Computed values

cubic BAs (F-43m, No. 216), Mn_B by DFT (r2SCAN) → distance from the Mn atom to its nearest neighbour, As (charge +1) 2.29 Å, displacement of the Mn atom from the lattice site (charge +1) 0.03 Å, distance from the Mn atom to its nearest neighbour, As (charge 0) 2.29 Å, displacement of the Mn atom from the lattice site (charge 0) 0.01 Å, distance from the Mn atom to its nearest neighbour, As (charge -1) 2.27 Å, displacement of the Mn atom from the lattice site (charge -1) 0.06 Å